DFT results

r2SCAN gives Cu$_6$LaP$_2$ (P4/mmm, no. 123) an optical reflectivity R at 450 nm of 46 %, an optical reflectivity R at 550 nm of 50 %, an optical reflectivity R at 633 nm of 52 % and an optical reflectivity R at 650 nm of 53 %. r2SCAN gives Nb2Mo3 (I4/mmm) a number of electrons in occupied 4d states per Nb atom of 4.1, a Nb 4d-band center vs. E$_F$ (occupied states) of -2.22 eV, a number of electrons in occupied 4d states per Mo atom of 5.2 and a Mo 4d-band center vs. E$_F$ (occupied states) of -2.24 eV. r2SCAN gives As$_3$La$_2$Pt$_4$Sb (P$\bar{4}$m2, no. 115) an average volume per atom of 21 Å³ per atom. r2SCAN gives Au$_2$Sr$_5$Zn (I4/mcm, no. 140) a shear modulus of elasticity of 12.7 GPa, a Young's modulus E of 32.9 GPa, a negative ratio of transverse to axial strain of 0.30, a theoretical density of 5.40 g/cc, a bulk modulus B of 27.0 GPa and a universal anisotropy index A^U of 0.14. r2SCAN+rVV10 predicts that BiSeSn (P3m1, no. 156) has an energy separation between the two highest valence bands of 0.41 eV. r2SCAN+rVV10 predicts that C21H13BF2N2S (P-1) has a d$_{NN}$(C–H) of 1.08 Å, a d$_{NN}$(C–N) of 1.34 Å, a d$_{NN}$(B–F) of 1.39 Å, a C–C nearest-neighbor distance of 1.39 Å and a d$_{NN}$(C–S) of 1.72 Å. r2SCAN predicts that BCl$_5$Sc$_2$Y$_2$ (C2/m, no. 12) has a C$_{abs}$/V of a small sphere in water (400–700 nm) of 20 μm²/μm³ and a C$_{abs}$/V of a small sphere in water (700–1350 nm) of 9.6 μm²/μm³. r2SCAN predicts that ScSi$_2$Y$_3$ (Immm, no. 71) has a volume dependence of the magnetic moment, ∂ln m/∂ln V of 1.40 and a bulk modulus B of 70.8 GPa. r2SCAN predicts that BiIO$_6$Pb (P312, no. 149) has a hole effective mass m$_h$* in the (001) plane of 5.1 m₀ and a m$_h$* (∥ c) of 2.5 m₀. r2SCAN predicts that Au$_2$Te$_2$Y$_7$ (Imm2, no. 44) has a number of electrons in occupied 4d states per Y atom of 2.1, an Y 4d-band center vs. E$_F$ (occupied states) of -1.87 eV, a number of electrons in occupied 5d states per Au atom of 9.5, an Au 5d-band center vs. E$_F$ (occupied states) of -5.23 eV, a number of electrons in occupied 5s states per Te atom of 1.6 and a Te 5s-band center vs. E$_F$ (occupied states) of -12.54 eV. r2SCAN predicts that Ge$_4$Hf$_2$Ni$_4$Sc (Immm, no. 71) has an interband ε$_2$ at 3 eV of 16 and an interband ε$_2$ at 5 eV of 12. r2SCAN gives BaMgZn2In2 (P-3m1) a hyperbolic bandwidth of 0.00 eV and an absorptive part ε$_2$ of the interband dielectric function averaged from 800 to 2500 nm of 25.